With DFT-HSE06, we obtain for HfZr3O8 (C222) (+1.5% biaxial strain in the (001) plane) a computed lowest direct bandgap of 5.689 eV.